Calculations on a surface O atom (bonded to 2 Zr, and to Al of the adsorbate; level with the adsorbate-free surface's top heavy atom) beside intact adsorbed AlCl3 on clean monoclinic ZrO2(-111) surface (surface concentration Γ = 0.75 nm⁻²) with r2SCAN on r2SCAN+rVV10 geometries (remark: at best metastable, as a reacted form is lower) yield a Bader charge of O (ground state) of -1.46 e and a Bader charge of O (with the core hole, counting its charge) of -0.87 e.
Calculations on the Zr–K complex (Zr_{Si}–K_{i}) in low quartz (SiO2) (net charge +1 e) with r²SCAN yield a Bader charge of O (one atom 1.6 Å from the defect's centre) of -1.47 e, a Bader charge of O (one atom 1.9 Å from the defect's centre) of -1.45 e, a Bader charge of O (one atom 2.4 Å from the defect's centre) of -1.44 e, a Bader charge of Si (one atom 2.8 Å from the defect's centre) of 3.22 e, a Bader charge of O (one atom 2.9 Å from the defect's centre) of -1.62 e and a Bader charge of O (one atom 3.0 Å from the defect's centre) of -1.62 e.